Calculated properties

Compound & Case & Functional & Shift of the outer Se atoms toward the vacuum, relative to the slab midplane [angstrom] \\
\hline
monoclinic arsenic triselenide(010) surface & Se-terminated, with Se and As beneath & r2SCAN+rVV10 & -0.04 \\